Computed values

With DFT-PBEsol, we obtain for Rb5Li6B11O22 in C2, monoclinic a formation energy of -2.4 eV per atom.
With DFT-PBEsol, we obtain for zinc silicate-I a formation energy of -2.1 eV per atom. As measured, it has a formation enthalpy of -1636.7 kJ/mol (298 K).
With rev-vdW-DF2, we obtain for cubic cesium silver bismuth chloride a formation energy of -1.5 eV per atom.
With LAK, we obtain for CaZn2N2 in P-3m1, trigonal a formation energy of -0.5 eV per atom.